Computed values

Crystal & Space group & Theory & Result \\
\hline
Pb2(PO4)I & P21/c & the study of doping limits (r²SCAN, against HSE06's band edges) & n-type doping limit (E_CBM − E_F) 0.83 eV \\
rhombohedral Al4C3 & - & HSE06 & n-type Fermi surface complexity factor N_v*K* from HSE06 3.8; HSE06 electron effective mass along the lightest direction 0.29 mₑ; maximum eigenvalue of the electron effective mass tensor at the HSE06 level 0.94 mₑ; smallest HSE06 direct gap between the first and second conduction bands near the band edge 1.51 eV; assured Fermi surface complexity factor for electrons from HSE06 3.8; assured HSE06 electron DOS effective mass 0.91 mₑ \\